| Formula | Symmetry | Case | Functional | Remark | Result |
|---|---|---|---|---|---|
| wurtzite GaN | P6<sub>3</sub>mc | Li substituting for Ga complexed with interstitial H, most stable configuration of each charge state | HSE06 hybrid DFT | not checked against measurements | lowest principal value of the elastic dipole (positive if it expands the crystal) (charge +1, Fermi level at the valence band top) 7.1 eV; middle principal value of the elastic dipole (positive if it expands the crystal) (charge +1, Fermi level at the valence band top) 8.0 eV; highest principal value of the elastic dipole (positive if it expands the crystal) (charge +1, Fermi level at the valence band top) 8.6 eV |
| HfZrO4 | Pc | N on O's site next to Y on Zr's site, an ordered alloy, in its lowest form at each charge | r2SCAN meta-GGA | the supercell may bias an open shell's anisotropy; not checked against measurements | lowest principal value of the elastic dipole (positive if it expands the crystal) (charge +1, Fermi level at the valence band top) 7.6 eV; middle principal value of the elastic dipole (positive if it expands the crystal) (charge +1, Fermi level at the valence band top) 15.2 eV; highest principal value of the elastic dipole (positive if it expands the crystal) (charge +1, Fermi level at the valence band top) 23.3 eV |
| alpha-Al2O3 | R-3c | C on O's site next to interstitial Cu, in its lowest form at each charge | HSE06 hybrid DFT | the supercell may bias an open shell's anisotropy; not checked against measurements | lowest principal value of the elastic dipole (positive if it expands the crystal) (charge 0) 19.1 eV; middle principal value of the elastic dipole (positive if it expands the crystal) (charge 0) 22.9 eV; highest principal value of the elastic dipole (positive if it expands the crystal) (charge 0) 33.6 eV |
| ferroelectric orthorhombic HfO<sub>2</sub> | - | Al substituting for Hf complexed with Ta substituting for Hf, most stable configuration of each charge state | r2SCAN meta-GGA | the supercell may bias an open shell's anisotropy; not checked against measurements | lowest principal value of the elastic dipole (positive if it expands the crystal) (charge -1, Fermi level at the valence band top) -9.4 eV; middle principal value of the elastic dipole (positive if it expands the crystal) (charge -1, Fermi level at the valence band top) -7.0 eV; highest principal value of the elastic dipole (positive if it expands the crystal) (charge -1, Fermi level at the valence band top) 2.6 eV |
| 4H-SiC | P6<sub>3</sub>mc | S substituting for C complexed with Ti substituting for Si, most stable configuration of each charge state | r2SCAN meta-GGA | not checked against measurements | lowest principal value of the elastic dipole (positive if it expands the crystal) (charge 0) 14.3 eV; middle principal value of the elastic dipole (positive if it expands the crystal) (charge 0) 25.8 eV; highest principal value of the elastic dipole (positive if it expands the crystal) (charge 0) 25.8 eV |